Relaxed structures from a DFT study of O on As's site at the As core of the Lomer edge dislocation in GaAs (F-43m)

They can include metastable forms and reference structures, such as a clean host or a free molecule. Learned potentials proposed many of the starting structures, and made any amorphous part.

The defect in the dipole's cell (As279Ga280O, charge +1), relaxed in r2SCAN:
560
Lattice="19.9079 -20.1493 -2.0116 19.9108 20.1493 1.9971 0 0 16.0337" pbc="T T T"
Ga 19.905 -18.003 -0.007
As 22.014 -16.569 -0.008
As 18.007 -16.514 -0.007
Ga 20.442 -12.251 -0.008
Ga 24.432 -12.283 -0.01
Ga 16.552 -12.135 -0.007
Ga 12.637 -11.97 -0.006
As 26.511 -10.881 -0.011
As 18.537 -10.751 -0.007
As 22.454 -10.811 -0.01
As 10.615 -10.676 -0.004
As 14.641 -10.679 -0.006
Ga 8.633 -6.673 -0.003
Ga 12.597 -6.672 -0.005
Ga 16.491 -6.572 -0.006
Ga 20.366 -6.474 -0.008
Ga 24.378 -6.462 -0.01
Ga 28.469 -6.371 -0.01
Ga 32.582 -6.371 -0.011
As 10.615 -5.362 -0.004
As 6.727 -5.225 -0.003
As 14.503 -5.225 -0.005
As 18.35 -5.044 -0.007
As 22.317 -5.024 -0.009
As 26.359 -4.964 -0.009
As 34.691 -4.964 -0.011
As 30.525 -4.841 -0.012
Ga 9.398 -1.238 -0.004
Ga 11.833 -1.238 -0.004
Ga 5.552 -0.824 -0.001
Ga 15.678 -0.823 -0.006
Ga 1.541 -0.744 0.001
Ga 19.69 -0.744 -0.006
Ga 23.725 -0.695 -0.006
Ga 37.325 -0.695 -0.01
Ga 27.816 -0.575 0.016
Ga 33.235 -0.576 0.015
As 19.55 -19.407 2
Ga 18.29 -15.102 1.995
Ga 22.255 -15.145 1.994
As 20.325 -13.676 1.994
As 24.343 -13.738 1.994
As 16.489 -13.509 1.999
Ga 18.531 -9.359 1.998
Ga 22.455 -9.364 1.995
Ga 26.5 -9.39 1.994
Ga 30.525 -9.398 1.992
Ga 10.615 -9.327 1.995
Ga 14.62 -9.339 2.001
As 8.606 -8.018 2
As 12.623 -8.017 1.998
As 16.572 -7.941 2.001
As 20.471 -7.898 1.996
As 24.465 -7.923 1.994
As 28.512 -7.869 1.993
Ga 10.615 -4.029 2.001
Ga 6.846 -3.865 2.002
Ga 14.385 -3.864 2.001
Ga 18.155 -3.63 1.997
Ga 22.127 -3.595 1.995
Ga 26.219 -3.509 1.994
Ga 34.832 -3.509 1.992
Ga 30.525 -3.352 1.993
As 8.791 -2.513 2
As 12.439 -2.514 2.001
As 5.121 -2.217 2.003
As 16.109 -2.216 1.998
As 20.045 -2.152 1.997
As 24.056 -2.114 1.995
As 36.993 -2.114 1.991
As 28.226 -2.005 1.993
As 32.825 -2.005 1.992
Ga 8.175 1.909 2.002
Ga 13.056 1.909 1.999
Ga 4.034 2.097 2.004
Ga 17.198 2.097 1.997
Ga 21.236 2.146 1.996
Ga 25.221 2.21 1.995
Ga 35.831 2.211 1.99
Ga 28.965 2.874 1.993
Ga 32.09 2.875 1.992
As 10.615 3.107 2
As 6.228 3.466 2.002
As 15.003 3.466 1.998
As 19.126 3.58 1.997
As 23.134 3.634 1.996
As 26.855 3.982 1.994
As 34.199 3.985 1.991
O 30.527 4.159 1.991
Ga 8.6 7.72 2.001
Ga 12.633 7.72 1.999
Ga 16.709 7.865 1.998
Ga 20.7 7.898 1.996
Ga 24.589 8.012 1.994
Ga 28.505 8.179 1.993
As 10.616 9.247 2
As 14.63 9.268 1.999
As 18.687 9.337 1.998
As 22.605 9.397 1.995
As 26.5 9.468 1.995
Ga 24.65 13.577 1.995
Ga 16.764 13.687 1.999
Ga 20.775 13.674 1.997
As 18.825 15.125 1.998
As 22.791 15.105 1.996
Ga 30.527 5.401 3.76
As 28.561 6.751 3.926
As 32.491 6.753 3.924
Ga 19.955 -18.006 4.003
As 22.045 -16.566 4
As 18.077 -16.513 4.002
Ga 20.438 -12.251 3.999
Ga 24.431 -12.283 3.998
Ga 16.547 -12.14 4.006
Ga 12.582 -12.043 3.965
As 26.51 -10.881 3.998
As 18.53 -10.753 4.002
As 22.451 -10.812 3.998
As 10.615 -10.684 3.991
As 14.6 -10.731 3.974
Ga 8.635 -6.677 4.005
Ga 12.596 -6.676 4.003
Ga 16.492 -6.572 4.005
Ga 20.366 -6.475 4
Ga 24.378 -6.462 3.998
Ga 28.469 -6.371 3.997
Ga 32.582 -6.371 3.996
As 10.614 -5.363 4.005
As 6.729 -5.228 4.006
As 14.501 -5.228 4.004
As 18.349 -5.044 4.003
As 22.317 -5.025 4
As 26.359 -4.964 3.997
As 34.691 -4.964 3.995
As 30.525 -4.842 3.997
Ga 9.398 -1.239 4.005
Ga 11.833 -1.24 4.006
Ga 5.553 -0.824 4.007
Ga 15.677 -0.824 4.002
Ga 1.542 -0.746 4.008
Ga 19.689 -0.745 4.001
Ga 23.725 -0.695 3.996
Ga 37.325 -0.695 3.992
Ga 27.816 -0.575 3.97
Ga 33.236 -0.576 3.968
As 7.748 0.527 4.007
As 13.482 0.528 4.004
As 3.674 0.692 4.009
As 17.556 0.693 4.002
As 21.588 0.742 4.002
As 25.626 0.823 4.004
As 35.425 0.824 3.999
As 29.295 1.423 3.962
As 31.761 1.426 3.962
Ga 10.616 4.634 4.003
Ga 6.4 4.909 4.005
Ga 14.832 4.909 4.001
Ga 18.886 5.005 3.999
Ga 22.852 5.046 3.998
Ga 26.655 5.316 4.011
Ga 34.399 5.319 4.009
As 8.58 6.215 4.004
As 12.652 6.214 4.003
As 16.797 6.411 4.001
As 20.816 6.472 3.999
As 24.652 6.638 4
Ga 14.642 10.759 4.003
Ga 18.687 10.784 4.002
Ga 22.61 10.79 4
Ga 26.521 10.809 4.002
As 16.677 12.225 4.003
As 24.569 12.207 4.002
As 12.63 12.28 4.004
As 20.671 12.25 4.001
Ga 22.986 16.518 4.001
Ga 19.015 16.554 4.002
As 21.097 17.997 4.001
As 30.527 4.285 5.915
As 19.56 -19.406 6.006
Ga 18.3 -15.096 6.006
Ga 22.262 -15.142 6.004
As 20.333 -13.672 6.005
As 24.348 -13.735 6.003
As 16.484 -13.519 6.007
Ga 14.602 -9.371 5.987
Ga 18.529 -9.361 6.006
Ga 22.454 -9.364 6.003
Ga 26.5 -9.389 6.002
Ga 30.525 -9.397 6.001
Ga 10.615 -9.345 6.005
As 8.61 -8.03 6.004
As 12.62 -8.029 6.002
As 16.556 -7.962 5.998
As 20.468 -7.899 6.004
As 24.464 -7.923 6.002
As 28.512 -7.868 6.001
Ga 10.615 -4.034 6.011
Ga 6.847 -3.868 6.011
Ga 14.385 -3.868 6.009
Ga 18.154 -3.634 6.008
Ga 22.128 -3.592 6.002
Ga 26.227 -3.496 5.992
Ga 34.824 -3.497 5.99
Ga 30.525 -3.337 5.994
As 8.791 -2.516 6.01
As 12.438 -2.517 6.01
As 5.122 -2.219 6.012
As 16.108 -2.218 6.007
As 20.043 -2.153 6.006
As 24.057 -2.11 6.001
As 36.993 -2.11 5.997
As 28.233 -1.981 5.983
As 32.818 -1.981 5.981
Ga 8.183 1.91 6.01
Ga 13.048 1.91 6.007
Ga 4.056 2.097 6.013
Ga 17.176 2.097 6.005
Ga 21.186 2.143 6.006
Ga 25.122 2.208 6.011
Ga 35.93 2.209 6.006
Ga 28.792 2.694 6.01
Ga 32.264 2.697 6.009
As 10.615 3.108 6.008
As 6.24 3.467 6.01
As 14.991 3.467 6.007
As 19.095 3.583 6.005
As 23.063 3.635 6.006
As 26.764 3.934 6.004
As 34.29 3.937 6.002
Ga 8.6 7.72 6.008
Ga 12.634 7.72 6.007
Ga 16.711 7.866 6.005
Ga 20.704 7.897 6.003
Ga 24.595 8.007 6.007
Ga 28.56 8.105 5.964
As 10.616 9.247 6.008
As 14.631 9.268 6.007
As 18.69 9.337 6.005
As 22.611 9.395 6.004
As 26.541 9.417 5.975
Ga 24.65 13.577 6.006
Ga 16.764 13.687 6.007
Ga 20.775 13.673 6.006
As 18.825 15.124 6.006
As 22.792 15.104 6.006
Ga 19.958 -18.005 8.009
As 22.048 -16.566 8.008
As 18.081 -16.513 8.009
Ga 24.434 -12.281 8.008
Ga 20.444 -12.247 8.01
Ga 16.55 -12.142 8.011
Ga 12.624 -11.991 8.012
As 26.512 -10.878 8.007
As 18.534 -10.754 8.01
As 22.456 -10.808 8.009
As 10.615 -10.684 8.013
As 14.631 -10.694 8.011
Ga 8.634 -6.689 8.013
Ga 12.596 -6.688 8.011
Ga 16.478 -6.594 8.011
Ga 20.364 -6.475 8.008
Ga 24.38 -6.458 8.003
Ga 28.469 -6.367 8.003
Ga 32.581 -6.367 8.002
As 10.614 -5.374 8.012
As 6.732 -5.235 8.013
As 14.498 -5.235 8.011
As 18.338 -5.058 8.009
As 22.315 -5.024 8.007
As 26.361 -4.957 7.999
As 34.689 -4.957 7.998
As 30.525 -4.837 8
Ga 9.398 -1.239 8.012
Ga 11.832 -1.239 8.012
Ga 5.556 -0.825 8.015
Ga 15.674 -0.824 8.01
Ga 1.547 -0.746 8.016
Ga 19.684 -0.746 8.009
Ga 23.72 -0.697 8.008
Ga 37.331 -0.696 8.003
Ga 27.813 -0.611 8.004
Ga 33.238 -0.61 8.003
As 7.75 0.528 8.014
As 13.48 0.528 8.011
As 3.68 0.693 8.017
As 17.55 0.693 8.009
As 21.579 0.743 8.009
As 25.617 0.82 8.01
As 35.435 0.821 8.005
As 29.284 1.352 8.004
As 31.772 1.356 8.003
Ga 10.616 4.635 8.012
Ga 6.404 4.911 8.014
Ga 14.828 4.91 8.011
Ga 18.879 5.007 8.009
Ga 22.842 5.052 8.01
Ga 26.668 5.303 8.009
Ga 34.385 5.306 8.007
Ga 30.526 5.572 7.973
As 8.582 6.216 8.014
As 12.65 6.216 8.012
As 16.792 6.413 8.011
As 20.808 6.477 8.01
As 24.658 6.628 8.008
As 28.517 6.82 7.998
As 32.535 6.821 7.997
Ga 14.642 10.76 8.011
Ga 18.688 10.784 8.01
Ga 22.613 10.787 8.008
Ga 26.538 10.777 7.988
As 16.678 12.225 8.01
As 20.674 12.249 8.009
As 24.584 12.187 7.998
As 12.63 12.281 8.012
Ga 22.988 16.515 8.012
Ga 19.014 16.557 8.009
As 21.099 17.996 8.01
As 19.561 -19.408 10.012
Ga 18.3 -15.096 10.012
Ga 22.263 -15.142 10.013
As 20.333 -13.672 10.013
As 24.348 -13.736 10.012
As 16.484 -13.519 10.014
Ga 14.603 -9.37 10.035
Ga 18.53 -9.36 10.014
Ga 22.456 -9.36 10.013
Ga 26.501 -9.386 10.011
Ga 30.525 -9.394 10.01
Ga 10.615 -9.344 10.02
As 8.61 -8.029 10.023
As 12.62 -8.028 10.021
As 16.557 -7.961 10.025
As 20.469 -7.897 10.013
As 24.467 -7.917 10.012
As 28.512 -7.863 10.01
Ga 10.615 -4.034 10.014
Ga 6.847 -3.869 10.016
Ga 14.384 -3.868 10.014
Ga 18.152 -3.635 10.01
Ga 22.125 -3.594 10.011
Ga 26.22 -3.51 10.01
Ga 34.831 -3.51 10.008
Ga 30.525 -3.351 10.009
As 8.791 -2.516 10.015
As 12.438 -2.517 10.015
As 5.123 -2.219 10.018
As 16.107 -2.218 10.013
As 20.04 -2.154 10.011
As 24.054 -2.114 10.011
As 36.996 -2.114 10.007
As 28.223 -2.01 10.01
As 32.828 -2.01 10.008
Ga 8.184 1.909 10.018
Ga 13.047 1.909 10.015
Ga 4.058 2.097 10.02
Ga 17.174 2.097 10.013
Ga 21.183 2.144 10.012
Ga 25.12 2.207 10.012
Ga 35.933 2.208 10.007
Ga 28.792 2.689 10.01
Ga 32.263 2.692 10.009
As 10.615 3.108 10.017
As 6.242 3.468 10.018
As 14.989 3.467 10.015
As 19.092 3.583 10.014
As 23.061 3.635 10.013
As 26.765 3.931 10.01
As 34.289 3.933 10.008
As 30.526 4.282 10.009
Ga 8.601 7.722 10.018
Ga 12.633 7.722 10.017
Ga 16.707 7.868 10.015
Ga 20.698 7.901 10.014
Ga 24.592 8.005 10.012
Ga 28.518 8.157 10.01
As 10.617 9.249 10.018
As 14.629 9.271 10.016
As 18.685 9.34 10.016
As 22.608 9.394 10.013
As 26.511 9.453 10.012
Ga 24.663 13.554 10.012
Ga 16.763 13.691 10.012
Ga 20.777 13.673 10.013
As 18.827 15.125 10.013
As 22.803 15.09 10.012
Ga 19.955 -18.007 12.016
As 22.045 -16.567 12.016
As 18.078 -16.514 12.016
Ga 20.439 -12.25 12.018
Ga 24.431 -12.282 12.017
Ga 16.547 -12.14 12.015
As 26.51 -10.879 12.015
As 18.531 -10.752 12.018
As 22.452 -10.81 12.016
As 10.615 -10.684 12.034
As 14.6 -10.731 12.047
Ga 8.634 -6.677 12.022
Ga 12.596 -6.676 12.02
Ga 16.492 -6.571 12.018
Ga 20.367 -6.473 12.017
Ga 24.381 -6.457 12.019
Ga 28.469 -6.366 12.017
Ga 32.581 -6.367 12.016
As 10.614 -5.363 12.02
As 6.729 -5.228 12.022
As 14.502 -5.227 12.02
As 18.35 -5.043 12.017
As 22.317 -5.022 12.017
As 26.362 -4.956 12.022
As 34.688 -4.956 12.02
As 30.525 -4.836 12.019
Ga 9.398 -1.241 12.019
Ga 11.832 -1.241 12.019
Ga 5.556 -0.826 12.022
Ga 15.674 -0.825 12.017
Ga 1.548 -0.748 12.023
Ga 19.683 -0.748 12.016
Ga 23.72 -0.697 12.015
Ga 37.331 -0.697 12.011
Ga 27.813 -0.611 12.016
Ga 33.238 -0.61 12.014
As 7.75 0.527 12.022
As 13.479 0.528 12.018
As 3.68 0.692 12.024
As 17.55 0.693 12.016
As 21.578 0.742 12.015
As 25.617 0.82 12.014
As 35.435 0.821 12.009
As 29.284 1.352 12.015
As 31.772 1.355 12.014
Ga 10.616 4.635 12.021
Ga 6.404 4.911 12.023
Ga 14.828 4.91 12.019
Ga 18.879 5.007 12.018
Ga 22.842 5.052 12.016
Ga 26.668 5.303 12.013
Ga 34.385 5.306 12.01
Ga 30.526 5.572 12.045
As 8.582 6.216 12.022
As 12.65 6.216 12.021
As 16.792 6.413 12.019
As 20.808 6.476 12.018
As 24.658 6.628 12.015
As 28.517 6.82 12.022
As 32.535 6.821 12.02
Ga 14.641 10.763 12.021
Ga 18.686 10.788 12.02
Ga 22.612 10.788 12.017
Ga 26.538 10.778 12.035
As 16.675 12.232 12.02
As 24.584 12.188 12.026
As 12.63 12.286 12.021
As 20.673 12.251 12.018
Ga 22.99 16.514 12.013
Ga 19.017 16.555 12.018
As 21.101 17.994 12.015
Ga 12.583 -12.043 12.058
As 19.55 -19.406 14.021
Ga 18.29 -15.103 14.023
Ga 22.255 -15.145 14.023
As 20.325 -13.676 14.023
As 24.343 -13.738 14.02
As 16.49 -13.509 14.022
Ga 18.531 -9.358 14.022
Ga 22.456 -9.363 14.02
Ga 26.501 -9.389 14.019
Ga 30.525 -9.397 14.018
Ga 10.615 -9.327 14.031
Ga 14.62 -9.339 14.02
As 8.606 -8.017 14.027
As 12.623 -8.016 14.025
As 16.572 -7.941 14.021
As 20.471 -7.898 14.021
As 24.465 -7.923 14.02
As 28.512 -7.867 14.019
Ga 10.615 -4.029 14.025
Ga 6.846 -3.864 14.026
Ga 14.385 -3.864 14.024
Ga 18.156 -3.629 14.022
Ga 22.129 -3.592 14.022
Ga 26.227 -3.496 14.029
Ga 34.824 -3.496 14.027
Ga 30.525 -3.337 14.024
As 8.791 -2.513 14.025
As 12.439 -2.513 14.025
As 5.121 -2.216 14.028
As 16.109 -2.215 14.022
As 20.045 -2.15 14.022
As 24.058 -2.109 14.023
As 36.992 -2.109 14.018
As 28.233 -1.981 14.038
As 32.818 -1.981 14.036
Ga 8.183 1.909 14.026
Ga 13.048 1.909 14.023
Ga 4.056 2.096 14.028
Ga 17.176 2.096 14.021
Ga 21.185 2.142 14.019
Ga 25.122 2.208 14.013
Ga 35.93 2.208 14.008
Ga 28.792 2.694 14.01
Ga 32.264 2.697 14.009
As 10.615 3.108 14.025
As 6.24 3.467 14.027
As 14.991 3.466 14.023
As 19.095 3.582 14.022
As 23.063 3.635 14.019
As 26.764 3.934 14.017
As 34.291 3.937 14.015
Ga 8.6 7.721 14.026
Ga 12.634 7.721 14.025
Ga 16.71 7.867 14.024
Ga 20.703 7.898 14.023
Ga 24.595 8.008 14.016
As 10.617 9.248 14.025
As 14.631 9.27 14.024
As 18.689 9.338 14.023
As 22.611 9.396 14.02
As 26.541 9.418 14.048
Ga 24.649 13.578 14.019
Ga 16.761 13.692 14.028
Ga 20.774 13.675 14.023
As 18.824 15.127 14.024
As 22.791 15.105 14.021
As 30.527 4.284 14.103
Ga 28.559 8.106 14.056
As 7.747 0.528 16.031
As 13.482 0.528 16.027
As 3.674 0.692 16.032
As 17.556 0.693 16.025
As 21.589 0.743 16.023
As 25.626 0.823 16.02
As 35.425 0.824 16.015
Ga 10.616 4.634 16.03
Ga 6.401 4.909 16.032
Ga 14.832 4.909 16.028
Ga 18.886 5.004 16.028
Ga 22.851 5.045 16.027
Ga 26.655 5.316 16.01
Ga 34.399 5.319 16.008
As 8.58 6.215 16.03
As 12.652 6.215 16.029
As 16.797 6.411 16.028
As 20.816 6.472 16.027
As 24.652 6.638 16.023
Ga 14.641 10.76 16.029
Ga 18.686 10.785 16.027
Ga 22.61 10.79 16.024
Ga 26.521 10.809 16.021
As 16.677 12.226 16.028
As 24.569 12.207 16.022
As 12.63 12.282 16.029
As 20.67 12.251 16.026
Ga 22.985 16.519 16.026
Ga 19.013 16.557 16.028
As 21.096 17.999 16.027
As 29.295 1.423 16.057
As 31.761 1.425 16.055
As 28.561 6.751 16.095
As 32.491 6.752 16.093
Ga 30.527 5.401 16.258
